Simulation summary

Task: estimate the PBEsol result for the lithium superoxide(001) surface (Pbca) (11.0 Å film).
Answer: specific surface energy 0.34 J/m2

Q: What does vdW-DF-cx give for the Ca3 Ga1 In1(001) surface (Cmcm) (10.5 Å film)?
A: The DOS near EF (about ±0.2 eV) is 0.626 states/eV per atom.

Q: What does PBEsol give for Cs2 Mn1 Sn1 Te4 (P-1)?
A: The maximum local spin moment is 4.236 μB.

Q: What does PBEsol give for the Cu1 Pt1 Sb1(010) surface (Cmce) (12.0 Å film)?
A: The WF is 4.71 eV.

Q: What does r2SCAN give for Ir1 Nb1 Ta2 W1 (Fmm2)?
A: The volumetric mass density is 16.44 g/cc, the average nearest-neighbor distance ⟨dNN⟩ is 2.775 Å, the average nearest-neighbor distance around W (CN = 14) is 2.977 Å and the average nearest-neighbor distance around Nb (CN = 14) is 2.994 Å.

Task: estimate the r2SCAN+rVV10 result for K2GeF6 (Fm-3m).
Answer: calculated Eg (direct) 7.400 eV

Task: estimate the B3PW91 result for MoW3S4Se4 (Pm).
Answer: median optical transition energy 5.499 eV

Q: What does TM give for Y2Sc6Sb7As (Imm2) (remark: doubtful: it includes the strain energy of another functional's geometry)?
A: The ΔEf is -1.07 eV/atom.

Task: estimate the HSE06 result for O4 S1 Te1 (Ima2).
Answer: cell length a 6.547 Å, b-axis length 12.36 Å, lattice constant c 4.526 Å, volumetric mass density 4.056 g/cc, average nearest-neighbor distance ⟨dNN⟩ 1.645 Å and minimum atomic pair distance r_min 1.512 Å

Task: estimate the PET-MAD-S 1.6 (machine-learned potential) result for a Na_{Zr} center in Pd1 Pt1 Zr6 (Pm-3) (1 in 24).
Answer: substitution energy E_sub 1.80 eV

Q: What does LDA give for a neutral Sb interstitial in CaCu6Sb4 (P3) (33-atom cell)?
A: The DOS near EF (about ±0.4 eV) is 0.376 states/eV per atom.

Q: What does HSE06 give for Ba1 Mg1 Pt2 Zn1 (I-4m2)?
A: The DOS near EF (about ±0.4 eV) is 0.284 states/eV per atom.

Q: What does PBEsol+SOC give for a Zr_{Pa} center in fluorite protactinium(IV) oxide (1 in 8)?
A: The DOS near EF (about ±0.4 eV) is 0.772 states/eV per atom.

Q: What does mBEEF give for an Ag_{Ti} center in NiAs-type titanium(II) selenide (P6₃/mmc) (1 in 18)?
A: The DOS near EF (about ±0.4 eV) is 0.730 states/eV per atom.

Task: estimate the PBEsol result for a Te_{W} center in tungstia (Pbcn) (1 in 8) (remark: doubtful: the cell isn't fully relaxed).
Answer: substitution energy E_sub 5.58 eV

Task: estimate the PET-OMat-S (machine-learned potential) result for the (100) surface of HfNi2B2 (I4/mmm) (8.5 Å film).
Answer: specific surface energy 2.75 J/m2